Calculated properties

Task: estimate the DFT-r2SCAN result for Be$_2$ZnBaO$_4$ (P$\bar{6}$2c).
Answer: formation energy -2.6 eV atom⁻¹